Simulation summary

With r2SCAN, we obtain for TiNbSiGe (Pmm2) (+1% (001) biaxial strain) a DOS near EF (about ±0.2 eV) of 0.501 states/eV per atom, a strain energy per atom of 3.209 meV atom⁻¹ and an average in-plane stress (σxx + σyy)/2 (tensile > 0) of 3.221 GPa.
With PBE, we obtain for TaV₂MoO₆ (R3) ([0001] axis strained uniaxially by +1%) a DOS near EF (about ±0.2 eV) of 0.429 states/eV per atom, a spin polarisation near the Fermi level of 74.91 %, a maximum atom-resolved spin moment of 1.466 μ_B, a strain energy per atom of 0.590 meV atom⁻¹ and a uniaxial stress σ (positive in tension) of 2.202 GPa.
With r2SCAN, we obtain for ZrTi3Si4 (Pm) (-0.5% biaxial strain in the (001) plane) a DOS near EF (about ±0.2 eV) of 0.280 states/eV per atom, a strain energy per atom of 0.867 meV atom⁻¹ and an average in-plane stress (σxx + σyy)/2 (tensile > 0) of -1.519 GPa.
Calculations on magnesium (Mg) (Im3̄m) with PBEsol yield a DOS near EF (about ±0.2 eV) of 0.424 states/eV per atom and a total-energy difference E − E_R3̄m of 25.23 meV atom⁻¹.
Calculations on β′-AgZn with SCAN yield a DOS near EF (about ±0.2 eV) of 0.232 states/eV per atom and a mean Fermi speed of 15.30 10⁵ m/s.
Calculations on Hf₃NiSi₄ (Pm) (in the unit cell of Ti₃NiSi₄) with PBEsol yield a DOS near EF (about ±0.2 eV) of 0.402 states/eV per atom.
With PW91, we obtain for AuIn₄ (I4/mmm) (in the unit cell of CuIn₄) a DOS near EF (about ±0.2 eV) of 0.398 states/eV per atom.
With PBE, we obtain for MgGeSi2N4 (I-4) (remark: doubtful) a DOS near EF (about ±0.2 eV) of 0.032 states/eV per atom.
Calculations on TaNb₃As₂P₂ (Cm) (+1% (001) biaxial strain) with revPBE (remark: doubtful) yield a DOS near EF (about ±0.2 eV) of 0.169 states/eV per atom.
Calculations on copper antimony diselenide (CuSbSe₂) (R3m) with PBEsol yield a DOS near EF (about ±0.2 eV) of 0.460 states/eV per atom and a mean Fermi speed of 3.734 10⁵ m/s.
With optB88-vdW, we obtain for NbSbF (R3m) a DOS near EF (about ±0.2 eV) of 0.457 states/eV per atom and a mean Fermi speed of 4.813 10⁵ m/s.
Calculations on W (Im-3m) with PBE yield a DOS near EF (about ±0.2 eV) of 0.451 states/eV per atom, a mean Fermi speed of 7.954 10⁵ m/s, a modulus of rigidity (Hill average) of 147.3 GPa, an E_VRH of 380.5 GPa, a C11 of 511.5 GPa and a C12 of 200.7 GPa. Measurements on W (Im-3m) find a shear modulus of 150 GPa (soft), a Young's modulus of 410 GPa (wire), a C11 of 517 GPa (single crystal, 298 K) and a C12 of 204 GPa (single crystal, 300 K).
With PBEsol, we obtain for Cs₂AuF₄ (I4/mmm) (+2.4% (001) biaxial strain) a DOS near EF (about ±0.2 eV) of 0.318 states/eV per atom, a strain energy per atom of 2.539 meV atom⁻¹ and an average in-plane stress (σxx + σyy)/2 (tensile > 0) of 1.161 GPa.
Calculations on TaNb₂CN₂ (C2) (+3.6% (100) biaxial strain, out-of-plane dimension fixed) with PBEsol (remark: doubtful: the k-mesh, or the interpolation on it, may be too coarse) yield a DOS near EF (about ±0.2 eV) of 0.464 states/eV per atom.
With PBE, we obtain for TiW (Pm3̄m) a DOS near EF (about ±0.2 eV) of 1.671 states/eV per atom and a mean Fermi speed of 4.456 10⁵ m/s.
With PBE, we obtain for WZr₄C₅ (R3̄m) a DOS near EF (about ±0.2 eV) of 0.236 states/eV per atom.